Calculated properties

formula; space group; system; functional; result
ZrCu4Ag; F-43m; (110) surface, ending in 2 Cu over ZrCu2Ag; r²SCAN; vacuum work function 4.51 eV
HgIn4P4S; R3m; F on S's site; HSE06; "(0/+1) defect level above the top of the valence band 1.17 eV; (0/+1) defect level below the bottom of the conduction band 0.00 eV"